Calculated properties

With r2SCAN+rVV10, we obtain for a 2-atom Pt cluster on hydroxylated α-Al2O3(0001), with 15.3 bridging OH per nm² (lowest heaped or upright form) a shortest Pt-Pt distance within the cluster of 2.30 Å, a shortest distance to a surface O atom of 2.09 Å, a net Bader charge on the cluster of -0.14 e, a net Hirshfeld spin moment on the cluster of 1.9 μB and an adhesion energy against the free cluster frozen in this shape (positive if bound) of 2.08 eV.
With r2SCAN+rVV10, we obtain for an adsorbed platinum cluster of 3 atoms on the clean W-terminated WC(0001) surface (most stable three-dimensional or standing geometry) a shortest Pt-Pt distance within the cluster of 2.49 Å, a shortest distance to a surface W atom of 2.54 Å, a net Bader charge on the cluster of -1.67 e, a net Hirshfeld spin moment on the cluster of 0.0 μB and an adhesion energy against the free cluster frozen in this shape (positive if bound) of 11.16 eV.
Calculations on adsorbed Pt cluster of size n = 4 on Cu(100) (most stable three-dimensional or standing geometry) with r2SCAN+rVV10 yield a shortest Pt-Pt distance within the cluster of 2.56 Å, a shortest distance to a surface Cu atom of 2.43 Å, a net Bader charge on the cluster of -1.22 e, a net Hirshfeld spin moment on the cluster of 0.0 μB and an adhesion energy against the free cluster frozen in this shape (positive if bound) of 10.59 eV.
Calculations on a 4-atom Pt cluster on monolayer WSe2 (lowest heaped or upright form) with r2SCAN+rVV10 yield a shortest Pt-Pt distance within the cluster of 2.54 Å, a shortest distance to a surface Se atom of 2.33 Å, a net Bader charge on the cluster of -0.28 e, a net Hirshfeld spin moment on the cluster of 1.8 μB and an adhesion energy against the free cluster frozen in this shape (positive if bound) of 4.22 eV.